Simulation summary

We ran DD-PBE0 on HSE06 geometries on the magnesium–fluorine complex (MgSi–FC) in 4H-SiC (4H polytype, charge 0, spin 1/2, on the hexagonal site of C and the quasi-cubic site of Si, about C1 symmetry, nucleus: Si with 4 C at 1.87 to 1.90 Å, 3.11 Å from the atom with the most spin) (remark: this charge is never the stable one) and found that its site spin magnetisation (Voronoi-cell integration) is 0.009 electrons.

When a single Cr adatom at a square-microfacet (A-type) step on the Ir(111) surface is calculated with transition-state theory on r2SCAN+rVV10 (remark: this method missed its lab check on barriers), the on-terrace surface-diffusion hopping rate per path at 25 °C is 7.3e+09 s⁻¹, the on-terrace surface-diffusion hopping rate per path at 100 °C is 2.3e+10 s⁻¹ and the on-terrace surface-diffusion hopping rate per path at 250 °C is 8.9e+10 s⁻¹.

We ran HSE06 on Ti in place of Al in the a-Al2O3 stack between Mo(110) electrodes, with an added 6.2 O/nm² (in amorphous Al2O3, 9.4 Å from the outermost electrode layer at interface 2, site with 4 O nearest neighbours, areal density 8.9×10¹³ cm⁻²) (remark: one site in one model; a hybrid's energy for a metal is a doubtful reference; not checked against measurements) and found that its formation energy at the electrode's Fermi level (against hcp Ti and fcc Al) is 0.66 eV.

We ran RPBE at r2SCAN's lattice on the oxygen–magnesium complex (OAs–MgGa) in ZB GaAs (charge 0, Cs symmetry, local vibrational mode: the 2nd highest of 4) and found that its vibrational wavenumber in the harmonic approximation using a cell with 64 sites and a single k point is 407 cm⁻¹.

When Al on Ga's site next to a vacancy of O in β-Ga2O3 in C2/m (on the O site with 3 Ga neighbours at a mean 1.91 Å and the Ga site with 6 O neighbours at a mean 2.00 Å, net spin 0 μB at charge +2 and 1 μB at charge +1, in a metastable form at charge +2) is calculated with HSE06 (remark: one charge is never the lowest (negative U); the pair isn't bound at some charges; such energies were too low in their lab check), the optical ionization energy (vertical) for electron detrapping from charge +1 is 2.89 eV.

When the reaction SiHCl3* → SiHCl2* + Cl* on Si-terminated tetragonal MoSi2(112) precovered with 14.5 F per nm² (1.24 nm² cell) is calculated with optB88-vdW//rev-vdW-DF2 (remark: the same calculation in rev-vdW-DF2 missed its lab check on clean surfaces' barriers; the layer has a lower arrangement that the search missed; the surface itself rearranges; the layer rearranges into a higher form than its reference, and a lower one may exist; may include a further rebuilding of the surface), the saddle-point energy with respect to the gaseous reactant is 2.58 eV and the change in transition-state energy from the clean surface, with both energies relative to the gas is 2.44 eV.

We ran PBEsol ΔSCF on r2SCAN+rVV10 geometries on a Mo atom (bonded to O and 4 Cl, and to Rh of the surface) of intact adsorbed MoOCl4 on clean Rh(111) surface (adsorption density 1.01 nm⁻²) (remark: not checked against measurements; at best metastable, as a reacted form is lower; less sure for a transition metal in a compound) and found that its Mo 3d5/2 CLS after adding the surface's pre-adsorption work function (ref. Mo bonded to O and 4 Cl in MoOCl4 gas) is -5.21 eV.

We ran PBE0-D3(BJ) on r2SCAN+rVV10 geometries on the reaction In-O + H2 → In-H + H-O of one molecule with one In-O bond in amorphous In2O3 (at one 2.24 Å bond picked as typical, with the attacked In bonded to 6 O, and the leaving O to 4 In at angles of 97°, 99° and 111° to the bond) (remark: a learned potential made the glass) and found that its theoretical band gap at Γ of the host cell before the molecule is added is 2.84 eV and its theoretical Γ-point band gap of the supercell in the pre-reaction complex is 2.89 eV.

When argon at an interstitial site (Ar_i) in Ta in #229 (lowest-energy site, Ar coordinated by 6 Ta, relative to Ar gas) is calculated with r2SCAN+rVV10 on rescaled r2SCAN geometries (remark: not checked against measurements), the heat of solution without zero-point correction is 8.46 eV and the ΔE_sol (with r2SCAN ZPE correction) is 8.52 eV.

We ran TASK on r2SCAN geometries on GaAs (F-43m) with B replacing 1.56% of the Ga atoms (3.4×10²⁰ cm⁻³) (neutral dopants in a periodic supercell, undoped r2SCAN lattice parameters, without SOC) (remark: not checked against measurements) and found that its electron–dopant scattering potential (rms matrix element × cell volume) for states 0.96 Å⁻¹ apart and 0.43 eV from the band edge is 130 eV Å³.

When the first intermediate in the aqueous cleavage of the Si-N bond of Si(OSiH3)2(NH2)-NHSiH3 (a cluster model of silicon oxynitride) by two HF (3 further explicit waters, etchant at 1 mol/L, its parts already together, associative path; at this point: adduct) is calculated with B3LYP-D4/C-PCM, the length of the Si–N bond to the leaving group is 1.738 Å, the silicon–fluorine distance in the new bond is 1.732 Å and the bond angle between the newly attached and departing groups is 90 deg.

We ran r2SCAN on one impact of a neutral 25 eV H atom on a-SiO2 bearing 4.1 Si–CH3 groups per nm² (incident along the normal, aimed at a point 0.1 Å from the highest Si atom, on a line that passes 1.28 Å from H 1.7 Å above the top and 1.40 Å from C 0.8 Å above the top, slab at 0 K, at the moment of the greatest force on the projectile) (remark: not checked against measurements; the pseudopotentials make the closest collision's repulsion too low; one trajectory, not a mean; a learned potential made the glass) and found that its relative potential energy (reference: substrate at rest, projectile far from the surface) is 23.45 eV.